First-principles data

HSE06+rVV10 on r2SCAN+rVV10 geometries gives single Re atom on freestanding 1H-MoS₂ monolayer with one S vacancy in the top S layer (remark: the same calculation in r2SCAN+rVV10 missed its lab check; a second code binds it more weakly) an E_TS − E_free atom for penetration through the sheet of -1.23 eV.
rev-vdW-DF2 on r2SCAN+rVV10 geometries predicts that single Hf atom on bicrystalline freestanding monolayer h-BN, 21.8° tilt boundary, 5-7 ring structure with B-B bonds (remark: the same calculation in r2SCAN+rVV10 missed its lab check; an electronic state is unsure) has an E_TS − E_free atom for penetration through the sheet of 1.05 eV and a relative energy of the pass-through transition state (zero: adatom on pristine sheet) of 1.82 eV.
rev-vdW-DF2 on r2SCAN+rVV10 geometries predicts that one Ru atom on free-standing pristine monolayer InSe (remark: the same calculation in r2SCAN+rVV10 missed its lab check; may not be converged) has an E_TS − E_free atom for penetration through the sheet of -1.96 eV.
RPBE on r2SCAN+rVV10 geometries gives one Ni adatom on free-standing monolayer 1H-MoS₂ with one Mo replaced by Nb (remark: the same calculation in r2SCAN+rVV10 missed its lab check; the path crosses beside the opening) an E_TS − E_free atom for penetration through the sheet of 0.45 eV and a relative energy of the pass-through transition state (zero: adatom on pristine sheet) of 3.09 eV.
r2SCAN+rVV10 on rev-vdW-DF2 geometries predicts that lone strontium atom on a free-standing one-layer 1H-TaS₂ membrane with one vacant S column (two S atoms missing) (remark: this method missed its lab check; noisy, as this method makes the sheet falsely magnetic) has an E_TS − E_free atom for penetration through the sheet of -1.04 eV and a relative energy of the pass-through transition state (zero: adatom on pristine sheet) of 3.96 eV.
r2SCAN+rVV10 gives lone Mg atom on a substrate-free pristine InSe single layer (remark: this method missed its lab check; may not be converged) an E_TS − E_free atom for penetration through the sheet of 0.68 eV and a transition-state energy of through-layer migration, bulk magnesium as reference of 2.49 eV.
r2SCAN+rVV10 gives single Zr atom on free-standing monolayer 1H-MoS₂ with one S of the top layer substituted by O (remark: this method missed its lab check) an E_TS − E_free atom for penetration through the sheet of -1.05 eV, a transition-state energy of through-layer migration, bulk zirconium as reference of 4.91 eV and a relative energy of the pass-through transition state (zero: adatom on pristine sheet) of 1.91 eV.
r2SCAN+rVV10 predicts that single W atom on free-standing monolayer 1H-WS₂ with one S of the top layer substituted by O (remark: this method missed its lab check) has an E_TS − E_free atom for penetration through the sheet of 0.49 eV, a transition-state energy of through-layer migration, bulk tungsten as reference of 8.84 eV and a relative energy of the pass-through transition state (zero: adatom on pristine sheet) of 1.91 eV.
RPBE on r2SCAN+rVV10 geometries predicts that Bi adatom on free-standing 1T-phase PtSe₂ monolayer with a single Pt monovacancy (remark: the same calculation in r2SCAN+rVV10 missed its lab check) has an E_TS − E_free atom for penetration through the sheet of 0.01 eV and a relative energy of the pass-through transition state (zero: adatom on pristine sheet) of 0.23 eV.
HSE06+rVV10 on r2SCAN+rVV10 geometries gives lone manganese atom on a free-standing one-layer 1T-HfSe₂ membrane with two Se vacancies, one in each face and as near each other as possible (remark: the same calculation in r2SCAN+rVV10 missed its lab check; the top is a crossing of two electronic states; the empty opening is metastable) an E_TS − E_free atom for penetration through the sheet of -1.02 eV and a relative energy of the pass-through transition state (zero: adatom on pristine sheet) of 0.65 eV.
HSE06+rVV10 on r2SCAN+rVV10 geometries predicts that one V atom on defect-free freestanding single-layer 1T-HfS₂ (remark: the same calculation in r2SCAN+rVV10 missed its lab check; the saddle is unconfirmed; an electronic state is unsure; may not be converged) has an E_TS − E_free atom for penetration through the sheet of 0.05 eV.
rev-vdW-DF2 on r2SCAN+rVV10 geometries predicts that single vanadium atom on free-standing monolayer 1H-MoS₂ with O in place of both S atoms of one column (remark: the same calculation in r2SCAN+rVV10 missed its lab check) has an E_TS − E_free atom for penetration through the sheet of -0.55 eV and a relative energy of the pass-through transition state (zero: adatom on pristine sheet) of 2.11 eV.
rev-vdW-DF2 on r2SCAN+rVV10 geometries predicts that one W atom on free-standing monolayer h-BN with a single B vacancy whose 3 rim atoms are replaced by O (remark: the same calculation in r2SCAN+rVV10 missed its lab check; the top is a crossing of two electronic states) has an E_TS − E_free atom for penetration through the sheet of 1.41 eV and a relative energy of the pass-through transition state (zero: adatom on pristine sheet) of 1.76 eV.
rev-vdW-DF2 on r2SCAN+rVV10 geometries gives a single fluorine atom on a suspended graphene membrane with one carbon atom missing (remark: r2SCAN+rVV10 missed the one such barrier measured; partly strain, at r2SCAN+rVV10's lattice constant) a TS energy for crossing the sheet (free-atom reference) of -1.87 eV and an energy relative to ½ F2 (at the transition state for passing through) of -0.69 eV.
RPBE on r2SCAN+rVV10 geometries gives one Mo atom on free-standing monolayer h-BN with a 21.8° tilt boundary of pentagons and heptagons, with N-N bonds (remark: the same calculation in r2SCAN+rVV10 missed its lab check; the highest hop lies on one face, not in the crossing) an E_TS − E_free atom for penetration through the sheet of 0.87 eV and a relative energy of the pass-through transition state (zero: adatom on pristine sheet) of 0.75 eV.
HSE06+rVV10 on r2SCAN+rVV10 geometries predicts that one W atom on free-standing pristine monolayer 1H-WSe₂, at 2% biaxial tension (remark: the same calculation in r2SCAN+rVV10 missed its lab check; the top is a crossing of two electronic states) has an E_TS − E_free atom for penetration through the sheet of -1.01 eV.